Within HSE, the Va_O (q = 0) defect (next to 5 Mg and 1 V) in CaMg₆VO₈ (space group P4/mmm) (32-site supercell, all Δμ = 0 relative to the elemental phases) (remark: doubtful: it includes the strain energy of another functional's geometry) is found to have an E_form of 6.55 eV.
Within MS2, the Va_Mo (q = 0) defect in NbWMo₂Si₈ (space group I4/mmm) (24-site supercell, all Δμ = 0 relative to the elemental phases) (remark: doubtful: it includes the strain energy of another functional's geometry) is found to have an E_form of 4.40 eV.
A neutral Sn-on-Ge antisite (site 1 of 2) in Y8Ge5Sn (space group I-4) (28-atom cell, from the pure elements) was studied in BEEF-vdW (remark: doubtful: it includes the strain energy of another functional's geometry), where its E_form equals 0.51 eV.
Within SCAN+rVV10, the Al_Sb (q = 0) defect (site 3 of 4) in In₂AlAsSb₂ (space group P3m1) (36-site supercell, all Δμ = 0 relative to the elemental phases) (remark: doubtful: it includes the strain energy of another functional's geometry) is found to have an E_form of 2.16 eV.